Calculated properties

| Crystal | Symmetry | System | Functional | Surface energy [J/m²] |
|---|---|---|---|---|
| orthorhombic GaMn5(010) | Cmmm, No. 65 | - | r2SCAN | 1.65 |
| β-brass (ZnCu) | Pm-3m, No. 221 | (110) face | r2SCAN+rVV10 | 1.62 |
| orthorhombic NbTiAs(012) | Pnma, No. 62 | - | r2SCAN | 1.97 |
| monoclinic NbCrCaSrO6(10-1) | Pc, No. 7 | - | PBEsol | 1.44 |